| crystal | functional | result |
|---|---|---|
| AlGaN:Si (Al content 55%, Si concentration 10^19.5 cm⁻³, T_growth = 1050 °C, Δμ(N) = −0.5 eV) | Our DFT code (r2SCAN, Freysoldt) | log10 of the free electron concentration in cm⁻³ 18.56; log10([V_cation]_total/cm⁻³), bound vacancies included 18.97; thermodynamic supersaturation of the donor impurity 0.464 eV |
| AlGaN:Si (Al content 30%, Si concentration 10^19 cm⁻³, T_growth = 750 °C, Δμ(N) = −1 eV) | VASP (PBEsol, Makov-Payne) | log10 of the free electron concentration in cm⁻³ 19.00; thermodynamic supersaturation of the donor impurity -0.128 eV |